First-principles data

Compound & Case & Theory & Remark & Segregation energy at the most stable site, relative to a substitutional site in bulk Mo (negative = favorable segregation) [eV] \\
\hline
W at the Σ13 (510)[001] symmetric tilt grain boundary in bcc Mo & solute coverage of one atom per 0.76 nm² & r²SCAN & this method missed its lab check & 0.03 \\